| compound | theory | remark | result |
|---|---|---|---|
| K/GaP(100) | r2SCAN | - | interface energy 0.0165 J m-2 |
| Ho2O2Se(0001) (P-3m1) deposited on Si3N4(0001) (P6_3/m) | r2SCAN+rVV10 | - | work of separation 3.54 J m-2; closest atomic contact across the interface 1.69 Å; interface dipole -1.95 eV |
| Mg(0001) (P6_3/mmc) deposited on La2O3(0001) (P-3m1) | r2SCAN+rVV10 | this method failed a lab check: work of separation | work of separation 0.622 J m-2 |
| Ca(001) deposited on V-ended V2AlC(0001) (211 MAX structure) | r2SCAN+rVV10 | - | work of separation 2.14 J m-2; W_adh (upper limit 2 × metal surface energy) 1.10 J m-2; Young's contact angle 0 deg; film–substrate separation 2.72 Å |